HSE run on AlSiTe₃ in #162 finished: theoretical band gap Eg = 1.7 eV
r²SCAN run on Mg7Sc16VO32 in P-43m, (111) surface (remark: may be polar) finished: surface energy γ = 1.6 J m-2
r2SCAN+rVV10 run on Ga₃GeSr in #107 finished: B0 = 60 GPa
r2SCAN+rVV10 run on Sc5W2C7 in Cmmm finished: magnetic moment per atom = 0.0 μ_B/atom
r²SCAN run on F₃Mg₃N in #221 finished: ΔHf = -2.8 eV atom⁻¹
r2SCAN (on a learned potential's structures, which DFT didn't relax again where its forces were small, with any size correction from that potential's own relaxations) run on LiO₂Pr in #14 finished: O vacancy migration barrier along the lowest-energy path = 0.69 eV
r²SCAN run on Hf2Mn in Fd-3m finished: maximum magnetic moment on an individual atom = 3.02 Bohr magnetons, net magnetization = 0.00 T, abs(P(EF)) = 0.00 %, ferromagnetic stabilization energy relative to the lowest competing magnetic order = -119 meV per magnetic atom
r²SCAN run on Cu₄GdHg(311) slab in #216 finished: surface energy γ = 1.4 J m-2